{"formula": "monoclinic FeLiO8S2", "sg": "C2/m", "case": "-1.5% equibiaxial strain in (100)", "xc": "DFT-PBEsol", "d_max from S to its first coordination shell [Å]": 1.507, "strain along the (100) plane normal [%]": 0.525}